a-Ga2O3, Ga atom (bonded to 5 O at 1.88 to 2.01 Å), sample 8, generated by quenching, no defect introduced by LAK on r2SCAN geometries (remark: such values missed their lab check; a learned potential made the glass; the sign means little, as η is near 1) -> C_Q(⁷¹Ga) -18.3 MHz